First-principles data

| crystal | space group | case | method | remark | result | measured |
|---|---|---|---|---|---|---|
| tetragonal ordered Ga$_{0.2}$Al$_{0.8}$As | I$\bar{4}$ | - | HSE06@PBE | - | calculated electronic band gap 2.09 eV | - |
| tetragonal GaBi | P4/nmm | (001) surface plane, 18.8 Å thick film | DFT (PBEsol) | - | workfunction 4.39 eV | - |
| monoclinic HfSe$_{2}$ | P2$_{1}$/c | (001) surface plane, 9.7 Å thick film | DFT (PBEsol) | - | electron affinity χ 4.35 eV | - |
| spinel Zn$_{2}$SnO$_{4}$ | Fd$\bar{3}$m | neutral Zn on the Sn site, supercell of 28 atoms | DFT (PBE) | doubtful | total magnetization of the cell 0.243 μ_B; highest spin moment of any atom 0.025 μ_B | - |
| tetragonal In | I4/mmm | (110) surface plane, 14.6 Å thick film | r2SCAN meta-GGA | - | E$_{surf}$ 0.36 J/m² | In (I4/mmm): mean surface energy = 0.63 J/m² (generally measured just below melting point) |
| Hf2Zr2P4ICl3 | - | sheet | r2SCAN meta-GGA | - | calculated electronic band gap 1.42 eV | - |
| ZrGeSi | F222 | - | AM05 | - | D(E) averaged from about 0.4 eV below to about 0.4 eV above E$_{F}$ 0.351 states/eV per atom | - |
| ZrVSi2 | Pmn21 | (100) surface, 5.5 Å film | DFT (PBE) | - | workfunction 3.90 eV | - |